Neutral C at an interstitial site in GaFeZr<sub>4</sub> [P4/mcc, No. 124] (24-atom supercell) was studied in r2SCAN+rVV10, where its density of states N(E) averaged over approximately E<sub>F</sub> ± 0.4 eV equals 1.027 states/eV per atom.
Within HSE06, a thin (100)-oriented layer of NiIr<sub>3</sub> (about 8 Å thick, with ruthenium in place of the outermost iridium) is found to have a density of states N(E) averaged over approximately E<sub>F</sub> ± 0.2 eV of 1.008 states/eV per atom.